{"formula": "ordered W0.5Mo0.5S2", "sg": "Amm2, #38", "case": "CB electrons", "xc": "r2SCAN + SOC", "remark": "The undoped crystal's own electrons and holes change the coefficient by 10 μV/K or more up to 10¹⁸ per cm³ at 900 K, and the second set's often at heavier doping and lower temperature too. Those values hang on the gap, and on giving electrons and holes the same relaxation time. r2SCAN usually makes a gap too narrow. HSE06 gives these bands a gap of 1.49 eV", "peak relaxation-time-normalized power factor at 300 K [×10¹⁰ W/(m K² s)]": 24, "peak relaxation-time-normalized power factor at 600 K [×10¹⁰ W/(m K² s)]": 59, "peak relaxation-time-normalized power factor at 900 K [×10¹⁰ W/(m K² s)]": 85}